* TiGe [Pnma], dilute As impurity: r2SCAN meta-GGA ΔH_sol(As) -0.12 eV, E_sol(As) at the solubility limit 0.67 eV, ΔV per As atom 0.4 Å^3
* La2Al2Sn [Cmcm]: r2SCAN meta-GGA shear modulus 40 GPa, Young's modulus E 99 GPa
* GaVO2 [C2/m]: r²SCAN+U max. atomic moment 1.46 μB, μ0M 0.00 T, absolute spin polarisation at the Fermi level 0.00 %, min(E_non-FM) − EFM -47 meV per magnetic atom
* HgSb2O6 [P-31m]: DD-RSH-CAM with spin-orbit coupling calculated smallest vertical gap relative to the band gap Eg, both from DD-RSH-CAM 0.81 eV